Computed values

Task: estimate the r²SCAN result for a 2D sheet of WMoS2Te2.
Answer: mean electron mass 0.46 m_e